Simulation summary

baddeleyite-type hafnium oxide, niobium–vacancy complex (NbHf–VO), O site with Hf coordination number 3 and average bond distance 2.08 Å, supercell moment 1 μB for charge +2, 0 μB for charge +1 by HISS (remark: a lower electronic state was found; such barriers missed their lab check, and real ones can be far lower) → Marcus barrier for electron capture in charge state +2 0.28 eV